HSE predicts that substitutional Ni on the Pt site (next to 8 Pt and 4 V) in V2Pt3 [I4/mmm] (site fraction 1/15) has a DOS within ~0.4 eV of E_F of 0.520 states/eV per atom.
optB88-vdW predicts that substitutional In on the Sn site (next to 6 S) in NbSn2S5Se [P1] (site fraction 1/8) has a DOS within ~0.4 eV of E_F of 0.226 states/eV per atom.
GGA-PBEsol gives VPdS2 [P-6m2] a DOS within ~0.4 eV of E_F of 0.557 states/eV per atom.
r²SCAN+D3(BJ) gives substitutional Ta on the W site in WRh6Sn [P4/mmm] (site fraction 1/4) a DOS within ~0.4 eV of E_F of 0.632 states/eV per atom.
HSE predicts that a neutral missing Zr atom (next to 4 Ge and 2 Si) in Zr3GeSi [C2/m] (30-atom supercell) has a DOS within ~0.4 eV of E_F of 0.568 states/eV per atom.
r²SCAN gives Hf2MoPt [P4/mmm] a DOS within ~0.4 eV of E_F of 0.621 states/eV per atom.
GGA-PBEsol gives SrCaPd2Ag2 [Imm2] a DOS within ~0.4 eV of E_F of 0.333 states/eV per atom, a G_VRH of 33.30 GPa, a Hill-averaged Young's modulus of 87.97 GPa, a mixing energy relative to CaPdAg and SrPdAg in the Imma structure of 3.628 meV atom⁻¹, a Poisson's ratio (Voigt–Reuss–Hill average) of 0.321 and a polycrystalline longitudinal sound velocity of 4.078 km/s.
GGA-PBEsol predicts that substitutional N on the C site in Y2CSe [P63/mmc] (site fraction 1/8) has a DOS within ~0.4 eV of E_F of 0.154 states/eV per atom.
TASK gives Ti2Ga [Cmcm] a DOS within ~0.4 eV of E_F of 0.821 states/eV per atom.
HSE predicts that substitutional Sb on the Pt site in TiSnPt2Se8 [P-1] (site fraction 1/4) has a DOS within ~0.4 eV of E_F of 0.179 states/eV per atom.
GAM predicts that a neutral Ag-on-Al antisite in MgAg6Al [P4/mmm] (32-atom supercell) has a DOS within ~0.4 eV of E_F of 0.281 states/eV per atom.
r²SCAN gives substitutional Zn on the Pd site (site 1 of 5) in MgHf3Pd12 [P4/mmm] (site fraction 1/24) (remark: doubtful) a DOS within ~0.4 eV of E_F of 0.131 states/eV per atom.
GGA-PBEsol gives a neutral Ti-on-Co antisite in TiCo2Al3 [P4/mmm] (24-atom cell) a DOS within ~0.4 eV of E_F of 0.703 states/eV per atom.
GGA-PBEsol predicts that Sr6Ga9Al13Zn2 [C222] (distant pair) has a DOS within ~0.4 eV of E_F of 0.255 states/eV per atom and a pair interaction energy (negative = attractive) of 0.054 eV.
HSE gives substitutional As on the Nb site in D022 niobium trialuminide (site fraction 1/9) a DOS within ~0.4 eV of E_F of 0.148 states/eV per atom.
r²SCAN predicts that Ti5Al11 [P4mm] has a DOS within ~0.4 eV of E_F of 0.426 states/eV per atom.
r²SCAN+D3(BJ)-ATM predicts that a neutral missing Si atom in Zr4C3Si [P63/mmc] (64-atom supercell) (remark: doubtful) has a DOS within ~0.4 eV of E_F of 0.230 states/eV per atom.
r²SCAN+SOC predicts that a neutral missing Sr atom in SrRh2Ga2 [I4/mmm] (25-atom supercell) has a DOS within ~0.4 eV of E_F of 0.272 states/eV per atom.
r²SCAN+SOC gives substitutional Ta on the Zr site in Zr2Pd9Ga [P4/mmm] (site fraction 1/4) a DOS within ~0.4 eV of E_F of 0.161 states/eV per atom.
r²SCAN+rVV10 gives substitutional Mn on the Ti site (3-fold site) in WTiC2 [P31m] (site fraction 1/9) a DOS within ~0.4 eV of E_F of 0.427 states/eV per atom.
optB88-vdW predicts that L12 VPd3 has a DOS within ~0.4 eV of E_F of 1.069 states/eV per atom, a spin polarization near the Fermi level of 71.33 % and a largest atomic spin magnetic moment of 1.360 μB.
GGA-PBEsol predicts that Y3LuN2Bi2 [Imma] has a DOS within ~0.4 eV of E_F of 0.137 states/eV per atom and a mixing energy relative to Y2NBi and Lu2NBi in the P4/nmm structure of 16.67 meV atom⁻¹.
r²SCAN+SOC predicts that a neutral H interstitial in GeSi3C3Sn [P3m1] (48-atom cell) (remark: doubtful: the cells may differ in a second way, such as a distortion that only some of them made, so their differences needn't come from the stated change) has a DOS within ~0.4 eV of E_F of 0.107 states/eV per atom.
r²SCAN+SOC predicts that V5Mo [P-3m1] has a DOS within ~0.4 eV of E_F of 1.348 states/eV per atom.
r²SCAN gives Hg substituting for Al (site 1 of 2) in Al4Zr2C5 [R-3m] (8.33% Hg) a DOS within ~0.4 eV of E_F of 0.205 states/eV per atom.
r²SCAN predicts that a neutral Sn-on-Au antisite (6-fold site) in Au7GaSn2Sb2 [I4/mmm] (24-atom cell) has a DOS within ~0.4 eV of E_F of 0.415 states/eV per atom.
HSE predicts that RhAgAuZn3 [I4/mmm] has a DOS within ~0.4 eV of E_F of 0.207 states/eV per atom, a G_VRH of 45.92 GPa, a Hill-averaged Young's modulus of 122.2 GPa, a highest Γ-point phonon frequency of the simulation cell of 240.2 cm⁻¹, a Poisson's ratio (Voigt–Reuss–Hill average) of 0.331 and a polycrystalline longitudinal sound velocity of 4.048 km/s.
MS1 gives Y2Pt4Al3Ge [P-4m2] a DOS within ~0.4 eV of E_F of 0.430 states/eV per atom.
PBEsol+U+SOC gives Y substituting for Gd in GdAl2Si2 [P-3m1] (1 in 6) a DOS within ~0.4 eV of E_F of 0.317 states/eV per atom, a net spin magnetization integrated over the cell of 35.58 μB, a largest atomic spin magnetic moment of 6.886 μB and a largest single-atom μ_orb (magnitude) of 0.001 μB.
HSE12s predicts that substitutional Zr on the Ti site (next to 2 Ge, 2 Mo, 3 Si and 4 Ti) in Ti5Mo5Ge3Si3 [Cm] (site fraction 1/10) has a DOS within ~0.4 eV of E_F of 0.407 states/eV per atom.
OFR2 predicts that a neutral missing Pt atom in Sc3Pt2Au [P4/mmm] (24-atom supercell) (remark: doubtful: the average over energy may be far from the value at the Fermi level itself, and can even change the other way) has a DOS within ~0.4 eV of E_F of 0.684 states/eV per atom.
r²SCAN+rVV10 predicts that substitutional Mn on the Mo site in TiTaWMo [F-43m] (site fraction 1/8) has a DOS within ~0.4 eV of E_F of 1.110 states/eV per atom.